Computed values

[r2SCAN+rVV10] Hg2ZnTe2Cl2 [I2_12_12_1]: formation energy = -0.67 eV/atom
[DFT-r2SCAN] Ni3Co2Se5 [C2]: formation energy = -0.25 eV/atom
[DFT-r2SCAN] CoMnO(PO4) [C2/c]: formation energy = -2.04 eV/atom
[DFT-PBE] Y2CoGe2 [C2/m]: formation energy = -0.77 eV/atom
[r2SCAN+U] K2NiPdF6 [P4/mmm]: formation energy = -2.39 eV/atom
[DFT-r2SCAN] CsCrICl2 [I4/mcm]: formation energy = -1.52 eV/atom
[DFT-PBE] Y2CI2 [P-3m1]: formation energy = -0.91 eV/atom
[DFT-r2SCAN] NiBeB [Pnma], spin-restricted: formation energy = -0.04 eV/atom